{"formula": "LiAlSi2C3", "sg": "Cmc21", "xc": "r2SCAN", "mass density [g/cc]": 3.00, "formation energy with respect to competing phases [meV per atom]": 123, "cohesive energy [eV atom⁻¹]": 5.48}